hybrid DFT (HSE06) gives K2ThSnSe3S in No. 6 (remark: doubtful: it includes the strain energy of another functional's geometry) an energy of mixing ΔE_mix (reference states: K2ThSnSe4 and K2ThSnS4, both in space group P2/m) of -3.610 meV atom⁻¹.